| Compound | Symmetry | Theory | Result |
|---|---|---|---|
| Ag2ZnPbS4 | I-4 | PBEsol+D3(BJ) | volume 22.7 A^3/atom |
| tantalum vanadium nitride (TaV2N) | C2/m, No. 12 | HSE | incompressibility 266 GPa |